DFT results

Q: What does r2SCAN give for the (100) facet of Ag2BaO2 [No. 141]?
A: The E_vac − E_VBM is 4.10 eV.